Simulation summary

Compound & Space group & Theory & Result \\
\hline
orthorhombic FeNbO4 (iron(III) niobate) & Pbcn & r2SCAN+U & lowest optical vibration 90 cm⁻¹ \\
trigonal VBO4 & P3_121 & r2SCAN & lowest optical vibration 55 cm⁻¹; width of negative permittivity between 770 and 1250 cm⁻¹ 289 cm⁻¹ \\
rhombohedral ordered Sn0.125Ge0.875Te & R3m & r2SCAN+rVV10 & lowest optical vibration 51 cm⁻¹; highest vibration at Γ, with the longitudinal shift 181 cm⁻¹ \\
cubic NaCd12In & Fm-3c & r2SCAN & lowest optical vibration 26 cm⁻¹; highest vibration at Γ, without the longitudinal shift 152 cm⁻¹; frequency of Na in step with its own copies 30 cm⁻¹ \\
tetragonal V2O5 (vanadium pentoxide) & I4/mmm & r2SCAN+rVV10 & lowest optical vibration -535 cm⁻¹; highest vibration at Γ, with the longitudinal shift 1042 cm⁻¹ \\
triclinic Be11Si7O22N2 & P1 & r2SCAN & lowest optical vibration 163 cm⁻¹; width of negative permittivity between 770 and 1250 cm⁻¹ 98 cm⁻¹ \\
monoclinic La2NiTiO6 & P2_1/m & r2SCAN+U & lowest optical vibration 85 cm⁻¹ \\
orthorhombic Cu2TiO3 & Pmmn & r2SCAN+U+rVV10 & lowest optical vibration 47 cm⁻¹; highest vibration at Γ, with the longitudinal shift 854 cm⁻¹; total width of the hyperbolic ranges 345 cm⁻¹; lowest polar vibration 89 cm⁻¹ \\
triclinic AlW3O8 & P-1 & r2SCAN+U & lowest optical vibration 104 cm⁻¹ \\
monoclinic Ta2O3(SeO3)2 & C2/m & r2SCAN+D4 & lowest optical vibration 45 cm⁻¹; highest vibration at Γ, with the longitudinal shift 993 cm⁻¹; total width of the hyperbolic ranges 520 cm⁻¹; lowest polar vibration 78 cm⁻¹ \\
orthorhombic Cu2BeO3 & Pmmn & r2SCAN+U+rVV10 & lowest optical vibration 112 cm⁻¹ \\
orthorhombic perovskite sodium manganese trifluoride & - & r2SCAN+U & lowest optical vibration 11 cm⁻¹ \\
orthorhombic CsSb2I7 & Fmm2 & r2SCAN+rVV10 & lowest optical vibration 23 cm⁻¹; highest vibration at Γ, with the longitudinal shift 193 cm⁻¹; frequency of Cs in step with its own copies 38 cm⁻¹ \\
γ-iron orthosilicate & Fd-3m & r2SCAN+U & lowest optical vibration 144 cm⁻¹ \\
monoclinic PdUS2 & P2_1/c & r2SCAN & lowest optical vibration 46 cm⁻¹ \\